Within HSE06, the sulfur-hydrogen pair (S<sub>O</sub>–H<sub>i</sub>) in monoclinic hafnium dioxide (P2<sub>1</sub>/c) (O site with 3 Hf ligands, mean bond length 2.08 Å, net spin moment 0 μB when the charge is +1 and 1 μB when it is 0) (remark: one charge is never the lowest (negative U); such energies were too low in their lab check) is found to have a vertical photoionization energy (electron release from charge 0) of 1.32 eV.